With PET-OMat-S (machine-learned potential), we obtain for a neutral P vacancy (site 3 of 4) in Fe3CoP4 [Pm] (32-atom cell, from the pure elements) a defect formation enthalpy ΔHf of 2.82 eV. Calculations on Fe6AlGa2B6 [C2/m] with MACE-MPA-0 (machine-learned potential) yield a ΔEf of -0.31 eV/atom.